{"compound": "TiCrAlC", "space_group": "P-6m2", "system": "(11-20) surface, 7.3 Å film", "method": "r²SCAN+rVV10", "density of states within about 0.2 eV of the Fermi energy [states/eV per atom]": 0.518, "spin polarisation in the vicinity of the Fermi level [%]": 12.84, "largest atomic spin magnetic moment [μ_B]": 2.579}
{"compound": "(001)-oriented Rh4InSn6 surface", "space_group": "No. 121", "system": "4.8 Å thick film", "method": "r²SCAN+SOC", "density of states within about 0.2 eV of the Fermi energy [states/eV per atom]": 0.502}
{"compound": "ScHfP2", "space_group": "No. 166", "method": "r²SCAN-L", "density of states within about 0.2 eV of the Fermi energy [states/eV per atom]": 0.356, "Fermi-surface average of vF [10⁵ m/s]": 6.733}
{"compound": "(11-20)-oriented Ca3La2 surface", "space_group": "No. 166", "system": "7.5 Å thick film", "method": "DFT (PBEsol)", "density of states within about 0.2 eV of the Fermi energy [states/eV per atom]": 1.506}
{"compound": "Nb (columbium)", "space_group": "No. 227", "system": "(111)-oriented surface, 11.0 Å thick film", "method": "r²SCAN+SOC", "density of states within about 0.2 eV of the Fermi energy [states/eV per atom]": 0.751}
{"compound": "Ti3WIr2", "system": "slab cut parallel to the (110) plane, around 9 Å thick, {110} surface in the parent cubic setting, substitutional Ni on the outermost Ir sites", "method": "DFT (PBEsol)", "density of states within about 0.2 eV of the Fermi energy [states/eV per atom]": 1.008}
{"compound": "SrRuGe3", "space_group": "No. 194", "method": "HSE06 hybrid DFT", "remark": "doubtful", "density of states within about 0.2 eV of the Fermi energy [states/eV per atom]": 0.159}
{"compound": "(110)-oriented Ti2MoSb surface", "space_group": "No. 123", "system": "7.2 Å thick film", "method": "HSE06 hybrid DFT", "density of states within about 0.2 eV of the Fermi energy [states/eV per atom]": 0.594}
{"compound": "(110)-oriented FePt5Zn4 surface", "space_group": "No. 123", "system": "6.0 Å thick film", "method": "HSE06 hybrid DFT", "remark": "doubtful", "density of states within about 0.2 eV of the Fermi energy [states/eV per atom]": 0.170, "spin polarisation in the vicinity of the Fermi level [%]": -9.89}
{"compound": "(110)-oriented Fe5PtPdNi3 surface", "space_group": "No. 99", "system": "7.3 Å thick film", "method": "HSE06 hybrid DFT", "density of states within about 0.2 eV of the Fermi energy [states/eV per atom]": 0.307, "spin polarisation in the vicinity of the Fermi level [%]": -22.25, "largest atomic spin magnetic moment [μ_B]": 3.534}
{"compound": "HfZrTa2Se8", "space_group": "No. 12", "system": "isolated sheet, 2-layer", "method": "r2SCAN meta-GGA", "density of states within about 0.2 eV of the Fermi energy [states/eV per atom]": 0.364}
{"compound": "(10-11)-oriented Ru2Pt3 surface", "space_group": "No. 166", "system": "4.7 Å thick film", "method": "r2SCAN meta-GGA", "density of states within about 0.2 eV of the Fermi energy [states/eV per atom]": 1.459}